Computed values

According to derived from AMSET without the carriers' screening of phonons (r²SCAN's bands fitted to HSE06's, with spin-orbit coupling), and from the phonons' Boltzmann equation (r²SCAN+rVV10), ordered MgTe0.75Se0.25 (space group P-4m2) has a figure of merit zT at 600 K and optimal hole doping, with κl scaled from its 300 K value of 0.081.

At the derived from AMSET without the carriers' screening of phonons (r²SCAN's bands fitted to HSE06's, with spin-orbit coupling), and from the phonons' Boltzmann equation (r²SCAN) level, rock salt BaPo shows a figure of merit zT at 600 K and optimal hole doping, with κl scaled from its 300 K value of 0.1114.

According to derived from AMSET without the carriers' screening of phonons (r²SCAN's bands fitted to HSE06's, with spin-orbit coupling), and from the phonons' Boltzmann equation (r²SCAN), RhTaO4 (space group I41md) has a figure of merit zT at 600 K and optimal hole doping, with κl scaled from its 300 K value of 0.0306.

At the derived from AMSET without the carriers' screening of phonons (r²SCAN's bands fitted to HSE06's, with spin-orbit coupling), and from the phonons' Boltzmann equation (r²SCAN+rVV10) level, K2Pd3Se4 (space group Fddd) shows a figure of merit zT at 600 K and optimal hole doping, with κl scaled from its 300 K value of 0.55.